Simulation summary

We ran hybrid DFT (HSE06) on an O vacancy holding one H in amorphous In-Ga oxide (In:Ga = 1:1) (mean over 5 sites with 3 In + 1 Ga around the site) (remark: a learned potential made the glass; not checked against measurements; in r2SCAN it would probably ionise first at some sites) and found that its lowest single-hop barrier (charge +1, from H on metal to a hydroxyl) is 1.03 eV.